Calculated properties

compound	symmetry	functional	remark	formation energy [eV per atom]
BaSbO2Cl	#63	MACE-MPA-0 (machine-learned potential)	-	-2.25
double perovskite Ba2NiWO6	-	DFT (PBE)	-	-2.35
Mg2ZnO3	#139	DFT (PBE)	doubtful: it includes the strain energy of another functional's geometry	-2.25
CdMgO2	#166	DFT (PBE)	-	-1.79